PdTlPb in F4̄3m, wavelength: 633, thickness: 10
functional: PBEsol, for the best-conducting or the mean polarisation
Epl of the lowest plasmon mode (best-conducting or average polarization): 11.08 eV

BaMgTa₂O₆ in Fm3̄m
functional: r2SCAN, for the best-conducting or the mean polarisation
Epl of the lowest plasmon mode (best-conducting or average polarization): 2.49 eV

LiMgCdIn in F4̄3m
functional: r2SCAN, for the best-conducting or the mean polarisation
Epl of the lowest plasmon mode (best-conducting or average polarization): 10.36 eV

Rb₂TlPo₆ in I4/mmm
functional: r2SCAN+rVV10, for the best-conducting or the mean polarisation
Epl of the lowest plasmon mode (best-conducting or average polarization): 5.16 eV

MgBiSb₂ in P4/mmm
functional: r2SCAN+rVV10, for the best-conducting or the mean polarisation
Epl of the lowest plasmon mode (best-conducting or average polarization): 4.03 eV

Nb4Mo11 in I4/m
functional: r2SCAN, for the best-conducting or the mean polarisation
remark: above a zero of ε1 at 2.07 eV that is too damped to count
Epl of the lowest plasmon mode (best-conducting or average polarization): 11.14 eV

TaNbN₂Cl₂ in Pmmn
functional: r2SCAN+rVV10, for the best-conducting or the mean polarisation
Epl of the lowest plasmon mode (best-conducting or average polarization): 2.81 eV

Ti₂O₃F in Pnnm
functional: r2SCAN+rVV10, for the best-conducting or the mean polarisation
Epl of the lowest plasmon mode (best-conducting or average polarization): 1.86 eV

Li₂CaMg₂Tl₅ in P4/mmm, wavelength: 300, thickness: 10
functional: PBEsol, for the best-conducting or the mean polarisation
Epl of the lowest plasmon mode (best-conducting or average polarization): 10.21 eV

CaGaN in P4/nmm
functional: r2SCAN, for the best-conducting or the mean polarisation
remark: above a zero of ε1 at 2.27 eV that is too damped to count
Epl of the lowest plasmon mode (best-conducting or average polarization): 12.58 eV

Ca₂HgN in Cmcm
functional: r2SCAN+rVV10, for the best-conducting or the mean polarisation
Epl of the lowest plasmon mode (best-conducting or average polarization): 2.13 eV

Pt₂NiGe in I4/mcm, wavelength: 633, thickness: 10
functional: PBE, for the best-conducting or the mean polarisation
Epl of the lowest plasmon mode (best-conducting or average polarization): 15.69 eV

YNiSi in P6̄m2, wavelength: 633, thickness: 10
functional: PBEsol, for the best-conducting or the mean polarisation
remark: above a zero of ε1 at 2.84 eV that is too damped to count
Epl of the lowest plasmon mode (best-conducting or average polarization): 7.54 eV

Ca₂Pt₂Cd in Immm
functional: r2SCAN, for the best-conducting or the mean polarisation
Epl of the lowest plasmon mode (best-conducting or average polarization): 10.22 eV

KMg₃Pt₂ in P6/mmm
functional: r2SCAN+rVV10, for the best-conducting or the mean polarisation
Epl of the lowest plasmon mode (best-conducting or average polarization): 7.54 eV

AcGaO in P2₁/m, wavelength: 1064, thickness: 10
functional: r2SCAN, for the best-conducting or the mean polarisation
remark: above a zero of ε1 at 1.30 eV that is too damped to count
Epl of the lowest plasmon mode (best-conducting or average polarization): 10.44 eV

HfWB₂ in Amm2, wavelength: 633, thickness: 10
functional: PBEsol, for the best-conducting or the mean polarisation
remark: above a zero of ε1 at 0.38 eV that is too damped to count
Epl of the lowest plasmon mode (best-conducting or average polarization): 22.55 eV

Mg2CdIn in I4/mmm
functional: r2SCAN, for the best-conducting or the mean polarisation
Epl of the lowest plasmon mode (best-conducting or average polarization): 10.73 eV

RaAc₂Te₃S₃ in Pmmn, wavelength: 1064, thickness: 10
functional: r2SCAN, for the best-conducting or the mean polarisation
Epl of the lowest plasmon mode (best-conducting or average polarization): 2.65 eV

Sc₂Sn₇ in I4̄m2
functional: r2SCAN, for the best-conducting or the mean polarisation
Epl of the lowest plasmon mode (best-conducting or average polarization): 14.98 eV

TiPd₇ in Fm3̄m
functional: r2SCAN, for the best-conducting or the mean polarisation
Epl of the lowest plasmon mode (best-conducting or average polarization): 8.24 eV

SrInAl in Pnma
functional: r2SCAN, for the best-conducting or the mean polarisation
Epl of the lowest plasmon mode (best-conducting or average polarization): 11.49 eV

BaOsB in P4/nmm, wavelength: 1000, thickness: 10
functional: r2SCAN, for the best-conducting or the mean polarisation
remark: above a zero of ε1 at 1.37 eV that is too damped to count
Epl of the lowest plasmon mode (best-conducting or average polarization): 10.79 eV

Ca₂Cu₂I in P6̄m2
functional: r2SCAN+rVV10, for the best-conducting or the mean polarisation
Epl of the lowest plasmon mode (best-conducting or average polarization): 12.73 eV

Y2RuH2 in I4/mmm, wavelength: 633, thickness: 10
functional: PBE, for the best-conducting or the mean polarisation
Epl of the lowest plasmon mode (best-conducting or average polarization): 10.36 eV

BaCu₄As₂ in R3̄m
functional: r2SCAN, for the best-conducting or the mean polarisation
remark: above a zero of ε1 at 0.76 eV that is too damped to count
Epl of the lowest plasmon mode (best-conducting or average polarization): 12.84 eV

BaMg₂Cd₂ in I4/mmm, wavelength: 300, thickness: 10
functional: PBEsol, for the best-conducting or the mean polarisation
Epl of the lowest plasmon mode (best-conducting or average polarization): 8.18 eV

Y2Co2I in P63/mmc
functional: r2SCAN+rVV10, for the best-conducting or the mean polarisation
Epl of the lowest plasmon mode (best-conducting or average polarization): 14.73 eV

AcBiTe in P4/nmm
functional: r2SCAN, for the best-conducting or the mean polarisation
Epl of the lowest plasmon mode (best-conducting or average polarization): 2.02 eV

CaPdAs in I4₁md, wavelength: 633, thickness: 10
functional: PBEsol, for the best-conducting or the mean polarisation
Epl of the lowest plasmon mode (best-conducting or average polarization): 13.69 eV

BaHg in Pm3̄m
functional: r2SCAN+rVV10, for the best-conducting or the mean polarisation
Epl of the lowest plasmon mode (best-conducting or average polarization): 3.73 eV

HgTaS₂ in Pbcm, wavelength: 1016, thickness: 10
functional: r2SCAN, for the best-conducting or the mean polarisation
Epl of the lowest plasmon mode (best-conducting or average polarization): 2.07 eV